Compound & Space group & Method & Maximum dynamically screened moment of a d shell in the paramagnetic state [μB] & Largest instantaneous d-shell magnetic moment [μB] & Mass enhancement m*/m \\
\hline
Ba2NiO4 & Fmmm & PBEsol+DMFT & 0.181 & 1.236 & 1.210 \\